Computed values

formula  symmetry  system  functional  result
TlInSe2 (thallium indium selenide)  R-3m, no. 166  (10-17) surface  r²SCAN+rVV10  specific surface energy 0.38 J/m²
HfTa2B6  P6/mmm, no. 191  -  the RPA on the bulk modulus (on r²SCAN's orbitals)  RPA bulk modulus 291 GPa
(10-2)-oriented MnFeB surface  C2/m, no. 12  -  r²SCAN  specific surface energy 2.52 J/m²
Ag2CuSbS4  I-42m, no. 121  -  r²SCAN  density 4.91 g/cm^3; signed distance to the hull of all other phases (positive above) 33 meV per atom; cohesion energy 3.20 eV atom⁻¹; density of states at the Fermi energy 0.00 per eV per atom